r²SCAN, from the optical spectrum gives orthorhombic Rb3Au4 [No. 63] a ħω_p (Drude) of 3.16 eV. HSE06 predicts that cubic YBi3O6 [No. 206] has a net spin moment of 0.0 Bohr magnetons per atom. r²SCAN+D4 predicts that tetragonal TmOBr [No. 129] (remark: 4f levels left out) has a calculated band gap of 5.0 eV. r²SCAN's bands fitted to HSE06's (with spin-orbit coupling) gives tetragonal Cu2ZnSiTe4 [No. 82] (temperature: 900, bands: hse06, carriers: holes, doping: 19) a bandgap of the input band structure (HSE06 with SOC) of 1.08 eV. r²SCAN with independent particles and HSE06's gap, at long wavelengths predicts that orthorhombic Ba3InAsP2 [No. 64] (gap: HSE06, wavelength: 589, thickness: 50) has a n(0) (IPA) of 2.86 and a static birefringence Δn (IPA) of 0.120. r2SCAN gives triclinic RbBa2Al5Si3O16 [No. 1] a ρ of 3.39 g cm⁻³, an E_compound − E_competing phases of 50 meV/atom and a cohesive energy (E_coh) of 6.21 eV/atom. r2SCAN predicts that monoclinic Pb2HfTiO6 [No. 7] has an E_f of -2.6 eV/atom. PBEsol gives monoclinic LiPd4O5 [No. 10] an electron-phonon-coupling-weighted log-average phonon energy of 20.4 meV and a λ_ep⟨(ħω)²⟩ of 71 meV². r²SCANh gives BaZn2N2 [I41/amd] a calculated E_g^dir of 1.80 eV, a ρ of 5.38 g cm⁻³ and an E_compound − E_competing phases of 71 meV/atom. PBEsol predicts that FeAl3N4 [P63mc] has a ρ of 3.74 g cm⁻³ and an E_compound − E_competing phases of 201 meV/atom. r2SCAN predicts that orthorhombic Cu2SiS3 [No. 44] (temperature: 300) has a lattice contribution to the thermal conductivity at 300 K, maximized over direction (Boltzmann equation, r2SCAN functional) of 7.19 W/m·K, a direction-averaged phonon thermal conductivity of the isotopically pure crystal at 300 K from the Boltzmann transport equation with r2SCAN of 6.42 W/m·K, a τ_4ph⁻¹/τ_tot⁻¹ for heat-carrying modes (r2SCAN-BTE, T = 300 K) of 14.6 %, a r2SCAN BTE mean free path Λ_50 at 50% thermal conductivity accumulation at 300 K of 143.0 nm, a phononic thermal conductivity κ_ph parallel to the crystallographic a axis at 300 K from the BTE at the r2SCAN level of 5.83 W/m·K and a b-axis κ_l at T = 300 K obtained by solving the BTE with the r²SCAN functional of 7.19 W/m·K. In the lab, Cu2SiS3 (high-temperature allotrope, Cmc21) shows a thermal conductivity of 2.3 W/(m K) (polycrystal, 298 K). r2SCAN predicts that triclinic CuIn4Se6 [No. 1] has a ρ of 5.21 g cm⁻³, an E_compound − E_competing phases of 31 meV/atom and a cohesive energy (E_coh) of 3.22 eV/atom. r²SCAN+rVV10 gives trigonal AgBiSnSe3 [No. 156] a shear modulus μ of 18 GPa and an elastic modulus (E) of 48 GPa. r2SCAN gives tetragonal digallium pentatelluride [No. 87] (temperature: 600, carriers: holes, doping: 19) a fraction of hole scattering due to polar phonons in the pure crystal at 600 K of 87 %, a polar optical phonon scattering rate of holes in the pure crystal at 600 K of 132.5 per ps, a p-type conductivity at p = 10¹⁹ cm⁻³ and 600 K (AMSET) of 30 S/cm, a hole deformation potential of 1.8 eV and a high-frequency dielectric constant used as input to AMSET of 13.1. r2SCAN gives hexagonal BaSr2SbN [No. 194] a ρ of 5.03 g cm⁻³, an E_compound − E_competing phases of 5 meV/atom and a cohesive energy (E_coh) of 3.70 eV/atom. r2SCAN gives 3R-copper indium oxide an E_f of -1.3 eV/atom. r²SCAN, from the optical spectrum predicts that orthorhombic Sr4V3C3Cl4F4 [No. 63] (wavelength: 555, thickness: 200) has a ħω_p (Drude) of 1.92 eV. r2SCAN gives a (10-11)-oriented surface of hexagonal RuSi3 [No. 194] (remark: perhaps lowered by a distortion) an E_surf of 0.0 J/m2. r2SCAN predicts that cubic Ru3OsSi4 [No. 229] has a cell volume per atom of 12 Å³/atom. r2SCAN predicts that monoclinic disodium disilicate [No. 4] has a shear modulus μ of 36 GPa and an elastic modulus (E) of 86 GPa. Experimentally, Na2Si2O5 (amorphous) has a shear modulus of 22.9 GPa and a Young's modulus of 60.3 GPa. r2SCAN gives orthorhombic DyZnGa [No. 62] a shear modulus μ of 57 GPa and an elastic modulus (E) of 135 GPa. r2SCAN gives the (131) surface of Ta5W4B2 [Cmmm] an E_surf of 3.4 J/m2. r2SCAN predicts that monoclinic FeCo4Ga [No. 12] has a bulk elastic modulus of 180 GPa. r2SCAN predicts that hexagonal rhenium triboride [No. 187] has a ρ of 10.81 g cm⁻³, an E_compound − E_competing phases of 29 meV/atom, a cohesive energy (E_coh) of 6.78 eV/atom and an electronic density of states at the Fermi level N(E_F) of 0.15 per eV per atom.